compound & symmetry & system & functional & remark & result \\
\hline
tetragonal ruthenium oxide (RuO$_{2}$) & P4$_{2}$/mnm & interstitial fluorine diffusion, parallel to [001] (fastest direction), F$_{2}$ pressure of 1 bar, dilute-solution approximation, ignoring compound precipitation & r2SCAN+rVV10 + harmonic transition-state theory on rescaled r2SCAN geometries and vibrations & not checked against measurements; run without spin, though r2SCAN would give the crystal moments; one saddle of the network is mostly a move of host atoms, with an assumed prefactor; an unconverged hop may be higher; a lower path may have been missed & log10 permeability in atoms/(m·s) at 100 °C -5.6; log10 permeability in atoms/(m·s) at 400 °C 4.8; log10 permeability in atoms/(m·s) at 800 °C 9.7 \\
Al & Fm-3m & Mo-N pair (Mo on Al's site and interstitial N), 108-site supercell, 3.50 Å apart, sharing 2 host neighbours, N beside 4 Al & PBEsol on rescaled r2SCAN geometries & not checked against measurements; the interaction reaches far, so further shells and periodic images may matter; may not be converged with the k-mesh & binding energy (positive for attraction) -0.112 eV \\
6-atom Zn cluster on the Ir(111) surface & - & unreacted on the surface & r2SCAN+rVV10 & this method missed its lab check & relative energy of the upright or heaped isomer with respect to the flat-lying isomer 0.91 eV \\
a-InGaZnO (In:Ga:Zn = 1:2:1) & - & O atom (neighbours Ga at 1.94 Å (which has 5 O), Ga at 1.98 Å (5 O), Zn at 1.99 Å (4 O), Zn at 2.48 Å (4 O); 2.53 Å from the defect) at an O vacancy (charge 0; the missing O was bonded to 1 In and 2 Zn; nearest metals Zn at 1.6 Å, In at 1.6 Å, Zn at 1.9 Å, Ga at 3.4 Å and Ga at 3.6 Å) & r2SCAN meta-GGA & not checked against measurements; a learned potential made the glass; with the core hole its sign may differ & initial-state contribution to the O 1s binding energy shift from the average over O atoms in the defect-free film -0.01 eV; O 1s binding energy shift in the initial-state approximation, relative to the same atom without the defect 0.38 eV \\
substitutionally Mo-doped Zn$_{2}$SnO$_{4}$ (P$_{4122}$) (12.5% of Zn sites, 3.1×10²¹ cm⁻³) & - & uncharged dopants in a regular array, each next to 6 oxygen atoms, r2SCAN lattice as before doping, SOC ignored & r2SCAN meta-GGA & not checked against measurements & ε$_{F}$ − ε$_{c}$ for the undoped host with a jellium background at matched electron concentration 1.935 eV \\
a-Y$_{2}$O$_{3}$/a-SiO$_{2}$ interface with a nearby oxygen vacancy & - & layer: amorphous SiO$_{2}$, distance from interface 1: 0.2 Å, bonded atoms: 2 Si + 1 Y & HISS & one site in one model; not converged with the cell's size; the same calculation in HSE06 missed its lab check & effective correlation energy U for defect charge q = +1 -1.56 eV \\
TiCl4 adsorbed on Al-terminated Al3Ti(110) precovered with 7.1 CH3 per nm² & - & 1.4 nm² cell & rev-vdW-DF2 & this method missed its lab check on clean surfaces; the layer has a lower arrangement that the search missed; the layer is metastable; it binds differently on the clean surface & ΔE$_{ads}$ relative to the clean surface (positive = weaker adsorption) 2.00 eV \\
gas-phase ligand exchange Cu(dmap)2 + SiH(CH3)3 → CuH(dmap) + Si(CH3)3(OCH(CH2N(CH3)2)(CH3)) & - & dmap: 1-dimethylamino-2-propoxide & r2SCAN-D4//ωB97X-D3(BJ) & not checked against measurements; the saddle lies below the separated products & enthalpy of the doublet transition state relative to the separated reactants at 298 K 39.4 kJ/mol \\